1. CeYO2Se [Cm]: r2SCAN volume 19.8 Å³ per atom
2. hexagonal Fe3 Pt1 Sc2 [P6₃/mmc]: r2SCAN volume 15.4 Å³ per atom
3. orthorhombic Mg14 Si1 Zn1 [Amm2]: r2SCAN volume 21.2 Å³ per atom
4. orthorhombic In13 Mg11 [Cmmm]: r2SCAN volume 23.0 Å³ per atom
5. triclinic C₂₂H₂₀N₆O₁₀Zn [P-1]: r2SCAN+rVV10 volume 9.3 Å³ per atom
6. rhombohedral Ni7 P3 [R-3]: r2SCAN volume 11.2 Å³ per atom
7. BaPo [Fm-3m]: r2SCAN+rVV10 volume 45.6 Å³ per atom
8. tetragonal Ga2 Mg4 Y1 [P4₂/mnm]: r2SCAN volume 21.5 Å³ per atom
9. orthorhombic Ag1 Cl5 Cs2 Rb1 [Cmc2₁]: r2SCAN+rVV10 volume 32.5 Å³ per atom
10. tetragonal Cu1 Fe2 Rh9 [P4/mmm]: r2SCAN volume 13.4 Å³ per atom
11. RhSe6Cl3 [R-3c]: r2SCAN+rVV10 volume 23.5 Å³ per atom
12. monoclinic Ca1 La1 S4 Sr2 [P2/m]: r2SCAN+rVV10 volume 25.5 Å³ per atom